First-principles data

Crystal  Method  Magnetization M [Bohr magnetons per atom]
bixbyite-type vanadium trioxide  AM05  0.80